W2TiMoTe8 [P3m1]
functional: vdW-DF-cx
remark: doubtful: it includes the strain energy of another functional's geometry
energy of formation: -0.2 eV/atom

BiOS$_{2}$Sb [P4/nmm, no. 129]
functional: rev-vdW-DF2
energy of formation: -0.8 eV/atom

HfIN [P4/nmm, no. 129]
functional: rev-vdW-DF2
energy of formation: -1.6 eV/atom

RhRuZr$_{4}$ [P4/mmm, no. 123]
functional: MS-B86bl
energy of formation: -0.5 eV/atom

CdCoRhTi [F$\bar{4}$3m, no. 216]
functional: GGA-PBEsol
energy of formation: -0.3 eV/atom

BiKMg$_{2}$RbSb [Aem2, no. 39]
functional: optPBE-vdW
energy of formation: -0.6 eV/atom

CoPdRuV [Pmmm, no. 47]
functional: RPA@r2SCAN
energy of formation: -0.1 eV/atom

Co$_{5}$Ir$_{3}$Rh [Imm2, no. 44]
functional: GGA-PBEsol
remark: doubtful
energy of formation: 0.0 eV/atom

CuN$_{2}$Pd [I$\bar{4}$2d, no. 122]
functional: PET-OMat-S (machine-learned potential)
energy of formation: 0.9 eV/atom

NbScZr$_{6}$ [P$\bar{6}$m2, no. 187]
functional: BEEF-vdW
energy of formation: 0.1 eV/atom

SeSnZn [P3m1, no. 156]
functional: r²SCAN
energy of formation: -0.2 eV/atom

MoNiRu$_{8}$Ta$_{2}$ [P3m1, no. 156]
functional: GGA-PBEsol
energy of formation: 0.1 eV/atom

Bi2OS2 [P4/nmm]
functional: r2SCAN+D3(BJ)
energy of formation: -0.8 eV/atom

SrCaAu2Pb2 [P-3m1]
functional: OFR2
energy of formation: -0.6 eV/atom

BaO$_{6}$SbSrY [I$\bar{4}$, no. 82]
functional: GGA-PBEsol
energy of formation: -2.7 eV/atom

Ir$_{3}$Pd$_{5}$ [P4/mmm, no. 123]
functional: GGA-PBEsol
energy of formation: 0.1 eV/atom